First-principles data

Compound; Symmetry; Theory; Colour CIELAB (L*); Colour CIELAB (a*); Colour CIELAB (b*); Colour CIELAB (C*)
Mg7Ga5; C2/m, No. 12; r2SCAN; 94; 0.00; 0.00; 0.00
In15GaBi4; P4/mmm, No. 123; r2SCAN+rVV10; 92; -1; -1; 1